C₆H₂₀CuN₁₀ in P1̄ was studied in r2SCAN+rVV10, where its electron density of states mass equals 11 m_e, its effective density of conduction states at 300 K equals 9.6e+20 per cm³, its distance to the next conduction band of its spin equals 2.45 eV, its distance to the conduction bottom of the other spin equals 2.50 eV, its hole mass equals 12 m_e and its hole density of states mass equals 8.9 m_e.